First-principles data

We ran r2SCAN on Os at the Hf position in monoclinic HfO2 (net magnetization 1 μB (q = -3), 0 μB (q = -4), metastable geometry for q = -3) (remark: one charge is never the lowest (negative U); the host also self-traps holes; such energies were too low in their lab check) and found that its vertical transition energy for radiative hole capture, initial charge state -4 is 2.61 eV and its E_opt (vertical), hole photoionization to the valence band from charge -3 is 4.33 eV.

When the reaction Si-Si + NH3 → Si-NH2 + H-Si of one molecule with one Si-Si bond in a-SiO_x with x = 1.5 (simulation cell: Si44O66) (at one representative 2.29 Å bond, attacked Si coordinated to 2 O and 2 Si, leaving Si coordinated to 1 O and 3 Si at 101°, 104° and 110° to that bond) is calculated with transition-state theory on r2SCAN+rVV10 (remark: not checked against measurements; the glass is a bond-switching model; other bonds change too; no tunnelling or back reaction), the common logarithm of the preexponential factor A in s⁻¹ (T = 25 °C, zero-point contribution included) is 12.8, the log10 of the first-order rate constant in s⁻¹ at 400 °C for a molecule adjacent to the bond is -13.0, the base-10 logarithm of the per-bond reaction rate in s⁻¹ under equilibrium with the gas phase (p = 1 bar, T = 400 °C) is -15.0, the common logarithm of the preexponential factor A in s⁻¹ (T = 400 °C, zero-point contribution included) is 11.6, the log10 of the first-order rate constant in s⁻¹ at 900 °C for a molecule adjacent to the bond is -2.9 and the base-10 logarithm of the per-bond reaction rate in s⁻¹ under equilibrium with the gas phase (p = 1 bar, T = 900 °C) is -6.4.

When an O atom (bonded to 2 In and 2 Zn at 1.93 to 2.22 Å) in amorphous In-Ga-Zn-O (In:Ga:Zn = 2:1:2) (undefected host, quenched structure no. 3) is calculated with r2SCAN with semicore states (remark: such values missed their lab check; a learned potential made the glass), the ¹⁷O NMR quadrupolar coupling parameter C_Q is -1.45 MHz.

We ran transition-state theory on r2SCAN+rVV10 on the reaction Ru(tmm)(CO)3 → Ru(tmm)(CO)2* + CO (Ru(tmm)(CO)3 = tricarbonyl(trimethylenemethane)ruthenium) at a full inhibitor layer of HCOOH (bound by HCOOH + OH* → CHO2* + H2O; 1.4 per nm²), less one molecule per cell, on methylated amorphous SiO2 (a model of SiOCH), with 2.8 Si-CH3 and 1.4 OH per nm² (1.45 nm² cell, gas at 10 Pa) (remark: not checked against measurements; one patch of a glass that a learned potential made; the slab may have a lower form; with estimated vibrations) and found that its Ea for desorption of the gaseous product (Arrhenius, 250 °C) is 0.19 eV, its log10 of the pre-exponential of the product desorption step in s⁻¹ at 250 °C is 14.0 and its log10 of the first-order rate constant for desorption of the gaseous product in s⁻¹ at 250 °C is 12.1.

We ran B2GP-PLYP-D3(BJ)//ωB97X-D3(BJ) on gaseous RhHCl2⁺ (quartet, rearranged, cation of: dichlorohydridorhodium) and found that its electronic energy of the doublet relative to the quartet is 0.24 eV.

When hcp Ti (r2SCAN-optimized geometry) is calculated with PBEsol + Boltzmann transport with a constant relaxation time (remark: the same calculation in r2SCAN missed its lab check on Hall coefficients for a constant mean free path; the lattice has imaginary phonons at 295 K in one or more functionals), the low-field ordinary Hall constant at 295 K for a field applied along the a direction (positive if hole-like) is -1.15 ×10⁻¹⁰ m³/C, the low-field ordinary Hall coefficient RH at 295 K for B ∥ c is 1.71 ×10⁻¹⁰ m³/C and the directionally averaged low-field Hall coefficient R0 at T = 295 K is -0.201 ×10⁻¹⁰ m³/C.

We ran r2SCAN+rVV10 on the reaction B-O + HF → B-F + H-O of one molecule with one B-O bond in borophosphosilicate glass (Si28B6P4O75, B:P:Si = 3:2:14) (final state of the reaction at a single representative bond with d(B–O) = 1.35 Å, ∠B–O–Si = 142°, attacked B bonded to 3 O, leaving O to 1 B + 1 Si) (remark: the glass is a bond-switching model) and found that its distance between the attacked B and the leaving O is 2.31 angstrom, its distance from the molecule-derived F to the attacked B site is 1.34 angstrom, its distance between the F of the molecule and the transferred H is 3.33 angstrom and its r(leaving O···transferred H) is 0.97 angstrom.

When the reaction N-H* + HfCp(NMe2)3 → N-Hf(C5H5)(NMe2)2* + HNMe2 (HfCp(NMe2)3 = (cyclopentadienyl)tris(dimethylamido)hafnium) at a full inhibitor layer of butylamine (bound by BuNH2 → C4H11N*; 1.7 per nm²) on amorphous Si3N4 with 4.3×10¹⁴ cm⁻² NH2 and 4.3×10¹⁴ cm⁻² NH (10 Pa gas pressure, 1.16 nm² cell) is calculated with transition-state theory on optB88-vdW//r2SCAN+rVV10 (remark: not checked against measurements; a spectator ligand has slipped on or left its metal; an unconfirmed saddle; its edge-sharing tetrahedra may be unusually reactive; one patch of a glass that a learned potential made; the separated products may be too high; the slab has a lower form; with estimated vibrations), the log10 of the net turnover frequency in s⁻¹ at 150 °C, neglecting competing reactions is -3.3, the log10 of the net turnover frequency in s⁻¹ at 250 °C, neglecting competing reactions is -3.4 and the log10 of the net turnover frequency in s⁻¹ at 350 °C, neglecting competing reactions is -3.7.

We ran optB88-vdW//rev-vdW-DF2 on the reaction Ir(acac)(CO)2* → Ir(CH3C(O)CC(CH3)O)(CO)2* + H* on Ir(111) precovered with 7.4 O per nm² (1.61 nm² cell, acac: acetylacetonate) (remark: the same calculation in rev-vdW-DF2 missed its lab check on clean surfaces' barriers) and found that its intrinsic activation energy of the surface step, from the adsorbed reactant is 1.43 eV, its TS energy vs. gas-phase reactant is -0.03 eV and its coverage-induced shift of the transition-state energy from its clean-surface value, both relative to the gas phase is 1.75 eV.

When the aqueous-phase hydrolysis of the Al-O linkage by H3O⁺ in the Al(OH)2(H2O)-OAl(OH)2(H2O) cluster representing Al2O3 (with 3 extra water molecules treated explicitly, 1 mol L⁻¹ etchant, via hydrolysis) is calculated with B3LYP-D4/C-PCM (remark: this method missed its lab check; the metal has fewer neighbors than in many solids, so may react far more easily than its film; the metal may hold too few waters; ωB97M-V's barriers on metals are below measured ones; forms with a further bridge, which can be much lower, were left out), the Gibbs free energy increase at 25 °C between the two points that define the ωB97M-V barrier is 49.9 kJ mol⁻¹.

When the reaction Hf-O + NH3 → Hf-NH2 + H-O of one molecule with one Hf-O bond in amorphous HfSiO4 (at one 2.11 Å bond picked as typical, with the attacked Hf bonded to 6 O, and the leaving O to 1 Si and 2 Hf at angles of 92° and 135° to the bond) is calculated with r2SCAN+rVV10 (remark: this method missed its lab check on reaction energies; a learned potential made the glass; other bonds change too; the search is unsure in glasses with a metal; the attacked bond doesn't fully break), the ΔG of reaction at 25 °C, 1 bar per gas is 1.88 eV, the ΔG of reaction at 400 °C, 1 bar per gas is 2.54 eV and the ΔG of reaction at 900 °C, 1 bar per gas is 3.37 eV.

When single W atom on freestanding 1T-PtSe2 monolayer with one Se vacancy in the top Se layer (adsorbed from above, 47-atom sheet supercell) is calculated with HSE06+rVV10 on r2SCAN+rVV10 geometries, the HOMO energy referenced to vacuum at the atom-bearing face is -5.79 eV and the bottom empty electronic level, measured from the vacuum level on the side where the atom sits is -4.30 eV.

We ran optB88-vdW//rev-vdW-DF2 on Cu(acac)2 adsorbed on Al-terminated θ-CuAl2(001) precovered with 21.9 Cu per nm² (1.83 nm² cell, acac: acetylacetonate) (remark: the same calculation in rev-vdW-DF2 missed its lab check on clean surfaces; the surface itself rearranges; the layer rearranges into a lower form than its reference; an adsorbed state may be short-lived; it may split as it lands; the layer is metastable) and found that its adsorption energy E_ads (negative = bound) is -3.56 eV.

When hcp Ru (10-12)[1-210] symmetric tilt grain boundary containing Si (substitutional at the most open Ru site, one solute per 0.69 nm²) is calculated with r2SCAN (remark: this method missed its lab check), the segregation energy ΔE_seg from a bulk Ru substitutional site (negative if bound) is 0.24 eV.

We ran r2SCAN+rVV10 on an adsorbed molybdenum cluster of 6 atoms on single-layer WSe2 (lowest-energy geometry found, no chemical reaction with the support) (remark: this method missed its lab check) and found that its cluster binding energy per atom vs. separated adatoms on the surface (positive = bound) is 2.41 eV, its energy to remove one atom from the cluster as an isolated adatom is 3.58 eV, its E/atom above the bulk metal is 2.86 eV, its energy released per atom on forming the adsorbed cluster from free gas-phase atoms (positive if exothermic) is 3.13 eV and its fragmentation energy into adsorbed clusters of 3 and 3 atoms is 5.70 eV.

We ran binary-encounter-Bethe (BEB) theory on Hartree-Fock orbitals with an ωB97M-V threshold on gaseous PdCp(OH) (name: (cyclopentadienyl)(hydroxo)palladium) (remark: not checked against measurements; Hartree-Fock's electronic state may differ from DFT's; a ground state's spin is unsure) and found that its electron-impact TICS at 50 eV is 15.6 Å², its electron-impact TICS at 70 eV is 16.9 Å², its electron-impact TICS at 100 eV is 16.8 Å², its electron-impact TICS at 200 eV is 13.8 Å², its electron-impact TICS at 500 eV is 8.38 Å² and its electron-impact TICS at 1000 eV is 5.15 Å².

When the reaction [C5H7O2]* + Hf(NMe2)4 → NMe2* + [C5H7O2]Hf(NMe2)3* (Hf(NMe2)4 = tetrakis(dimethylamido)hafnium) at a full inhibitor layer of acetylacetone (enol) (bound by Hacac + OH* → C5H7O2* + H2O; 2.0 per nm²), less one molecule per cell, on non-crystalline TiO2 with 4.1 surface OH groups per square nanometer (10 Pa gas pressure, 1.46 nm² cell) is calculated with transition-state theory on r2SCAN+rVV10 (remark: not checked against measurements; from a constrained structure, not a true saddle; one patch of a glass that a learned potential made; with estimated vibrations), the log10(ν / s⁻¹) of the reaction out of the adsorbed state at 250 °C is 13.1 and the log10 of the rate constant from the adsorbed state in s⁻¹ at 250 °C is -1.3.

We ran PBE0-D4//rev-vdW-DF2 on the sublimation Mg2(dmamp)2(acac)2(s) → Mg2(dmamp)2(acac)2(g) (molecular crystal, space group P-1, 1 formula unit per primitive cell) (remark: the same calculation in rev-vdW-DF2 missed its lab check on differences between like compounds) and found that its static sublimation energy without vibrational contributions is 125.9 kJ mol⁻¹, its heat of sublimation at 298 K is 120.9 kJ mol⁻¹ and its DFT-D4 dispersion term in the electronic sublimation energy is 149.1 kJ mol⁻¹.

When the reaction CHC* → CH* + C* on Al-terminated RuAl(100) is calculated with harmonic transition-state theory on RPBE//rev-vdW-DF2, the log10(kf/s⁻¹) at 200 °C is -5.9, the log10(kf/s⁻¹) at 300 °C is -2.6, the log10(kf/s⁻¹) at 400 °C is -0.3 and the lg(k_rev/s⁻¹) at 300 °C, site-normalised, unit coverages is 4.1.

We ran HSE06 on r2SCAN geometries on a Zn atom (with a share of the trapped electrons; neighbours O at 1.92, 1.96 and 1.98 Å; nearest metal Ga at 2.41 Å; 2.19 Å from the defect) at interstitial H (charge -1; as a hydroxyl; nearest metals Zn at 2.2 Å, Zn at 2.4 Å, Zn at 2.4 Å, Ga at 2.6 Å and In at 2.9 Å) in amorphous In-Ga-Zn-O (In:Ga:Zn = 1:1:4) (remark: such values missed their lab check; a learned potential made the glass; it may ionize in a larger cell; metals trap two of the electrons, and in HSE06 such forms are almost never as stable as charge +1) and found that its ⁶⁷Zn quadrupolar coupling constant C_Q is 15.1 MHz and its electric-field-gradient (EFG) asymmetry η is 0.66.

When Al(N(CH3)2)F2 on the Al/Ni-terminated NiAl(110) surface is calculated with detailed balance with unit sticking on r2SCAN+rVV10//rev-vdW-DF2 (remark: the same calculation in rev-vdW-DF2 missed its lab check on binding energies), the log10 of the rate constant for desorption in s⁻¹ at 200 °C is -8.5, the log10 of the rate constant for desorption in s⁻¹ at 300 °C is -3.8 and the log10 of the rate constant for desorption in s⁻¹ at 400 °C is -0.6.

We ran rev-vdW-DF2 on the reaction MoCl4* → MoCl3* + Cl* on Mo(110) precovered with 6.2 O per nm² (1.12 nm² cell) (remark: the layer rearranges into a higher form than its reference, and a lower one may exist) and found that its Mo–Cl distance in the transition state, breaking bond is 3.19 angstrom, its magnitude of the imaginary vibrational wavenumber at the saddle point, slab kept rigid is 98 cm⁻¹, its net Bader charge of the adsorbate at the transition state is -1.48 e and its zero-point vibrational energy correction to the forward reaction barrier is -0.02 eV.

When an In atom (bonded to 6 O; 2.56 Å from the defect) at interstitial H (charge -1; as a hydroxyl; nearest metals Zn at 2.4 Å, Zn at 2.5 Å, In at 2.6 Å, Zn at 3.0 Å and Ga at 3.4 Å) in amorphous InGaZnO4 is calculated with r2SCAN (remark: such values missed their lab check, which had only other elements; a learned potential made the glass; metals trap two of the electrons, and in HSE06 such forms are almost never as stable as charge +1), the nuclear quadrupole interaction constant C_Q(¹¹⁵In) is -201 MHz and the electric-field-gradient (EFG) asymmetry η is 0.10.

When a wurtzite-phase Al0.75Sc0.25N (0001) layer between two grounded Si-terminated CoSi2 (111) contacts (8 cation planes thick, ordered alloy with zigzag chains of the rarer cation, fluorite-type CoSi2 strained to fit the film, abrupt single-domain model, at the interface that the polarization points toward) is calculated with r2SCAN+rVV10 (remark: not checked against measurements; an electrode reconstructed), the interface distance d from the film's terminal cations to the electrode's first atomic layer is 2.27 angstrom, the buckling of the first electrode layer is 0.04 angstrom, the Bader charge per unit area of the electrode half nearer the interface is -5.13 e/nm², the average Bader charge of the film's outermost N atoms is -2.26 e and the maximum height of the film's N atoms above its outermost cation plane is -0.49 angstrom.